Calculated properties

Q: What does r2SCAN give for substitutional N on the O site near the interface of SiO$_2$ on the polar faces of GaN (2.0 Å into amorphous SiO$_2$ from interface 2 (N face, (000$\bar{1}$), of GaN against SiO$_2$), site bonded to 1 Ga + 1 Si) (remark: one site in one model; the same calculation in HSE06 missed its lab check)?
A: The transition level above valence band of GaN (+2/+1) is 0.16 eV, the transition level above valence band of GaN (+1/0) is 0.73 eV and the transition level above valence band of GaN (0/-1) is 1.51 eV.

Q: What does HSE06 give for an N vacancy with added 2 H near the interface of pseudomorphic Al0.25Ga0.75N on GaN(0001) (1.0 Å into the Al0.25Ga0.75N from interface 1, the Ga face, (0001), of GaN against Al0.25Ga0.75N) (remark: one site in one model; one charge is only metastable; this method missed its lab check)?
A: The transition level above valence band of GaN (+2/+1) is -0.28 eV, the transition level above valence band of GaN (+1/0) is 3.40 eV and the transition level above valence band of GaN (+1/-1) is 3.30 eV.

Task: estimate the TASK result for an N vacancy plus H close to the interface between Si$_3$N$_4$ and a polar face of GaN (Ga-face (0001) GaN/a-Si$_3$N$_4$ interface 1, 1.5 Å into the Si$_3$N$_4$) (remark: one site in one model; a metastable level in HSE06; the passivant doesn't stay bonded at the defect; the defect moves or rebonds away from this site; the same calculation in HSE06 missed its lab check).
Answer: transition level above valence band of GaN (+2/+1) 1.69 eV

Task: estimate the TASK result for interstitial H near the pseudomorphic Al$_{0.5}$Ga$_{0.5}$N/GaN(0001) interface (d = 6.3 Å from interface 1 into Al$_{0.5}$Ga$_{0.5}$N, the Ga face (0001) of GaN against Al$_{0.5}$Ga$_{0.5}$N, Ga_1N_1 bonding for q = +1, Al_1Ga_2 bonding for q = -1) (remark: one site in one model; a metastable level in HSE06; the H stays a proton, with its electrons on the stack's own atoms; its depth differs with its charge; the same calculation in HSE06 missed its lab check).
Answer: transition level above valence band of GaN (0/-1) 1.35 eV

Q: What does r2SCAN give for the N_O centre near the interface of Al$_2$SiO$_5$-capped GaN(0001) (a-Al$_2$SiO$_5$ on Ga-face GaN(0001), interface 1, 0.8 Å into the a-Al$_2$SiO$_5$, 2 Al + 1 Ga neighbours) (remark: one site in one model; the same calculation in HSE06 missed its lab check)?
A: The transition level above valence band of GaN (0/-1) is 1.63 eV.